First-principles data

Formula  Symmetry  System  Theory  Result
C2HgN2  I-42d  at 1 GPa  rVV10  lowest optical phonon at the zone centre (negative if imaginary) 40.56 cm⁻¹
trigonal Ga4N2PAs  P3m1  -  r2SCAN  lowest optical phonon at the zone centre (negative if imaginary) 57.44 cm⁻¹
Ta2W2Ir  I4/mmm  -  HSE06  lowest optical phonon at the zone centre (negative if imaginary) 101.8 cm⁻¹
CaFe2O4-type strontium indate  -  -1% biaxial strain in the (010) plane  r2SCAN  lowest optical phonon at the zone centre (negative if imaginary) 72.82 cm⁻¹; mean electronic relative permittivity 4.176; long-wavelength refractive index (mean over directions) 2.043
trigonal PbSrS2O8  P-3m1  on the lattice of SrCaS2O8  HSE06  lowest optical phonon at the zone centre (negative if imaginary) -75.94 cm⁻¹
tetragonal Mo2SrSi2C  P4/mmm  +3.6% shear strain between [100] and [001]  r2SCAN  lowest optical phonon at the zone centre (negative if imaginary) 136.4 cm⁻¹
LaAgMo2O8  I-4  -1.5% biaxial strain in the (001) plane  PBEsol  lowest optical phonon at the zone centre (negative if imaginary) 70.23 cm⁻¹; mean electronic relative permittivity 5.119; long-wavelength refractive index (mean over directions) 2.263; birefringence (extraordinary less ordinary index) -0.039
TeOF2  Pca21  -  rVV10  lowest optical phonon at the zone centre (negative if imaginary) 40.48 cm⁻¹
B19 AuTi martensite  -  +1.5% biaxial strain in the (001) plane  PBEsol  lowest optical phonon at the zone centre (negative if imaginary) 71.47 cm⁻¹
hexagonal LiIrNb  P-62m  -  PBEsol  lowest optical phonon at the zone centre (negative if imaginary) -47.07 cm⁻¹
monoclinic Ge3S5Se  Cm  -  r²SCAN+D3(BJ)  lowest optical phonon at the zone centre (negative if imaginary) 75.42 cm⁻¹
MgIn2SnAs4  I-42m  +0.5% biaxial strain in the (001) plane  r2SCAN  lowest optical phonon at the zone centre (negative if imaginary) 61.40 cm⁻¹
orthorhombic zinc metavanadate  Amm2  -1% biaxial strain in the (001) plane  PBEsol  lowest optical phonon at the zone centre (negative if imaginary) 47.52 cm⁻¹; mean electronic relative permittivity 4.138; long-wavelength refractive index (mean over directions) 2.034
tetragonal Pd3W  I4/mmm  -1% uniaxial strain along [110]  PET-OMAD-S (machine-learned potential)  lowest optical phonon at the zone centre (negative if imaginary) 129.9 cm⁻¹
beta-krypton difluoride  -  -  r²SCAN+rVV10  lowest optical phonon at the zone centre (negative if imaginary) 32.29 cm⁻¹
Hf6N2O  P-31m  at 7.5 GPa  HSE06  lowest optical phonon at the zone centre (negative if imaginary) 108.9 cm⁻¹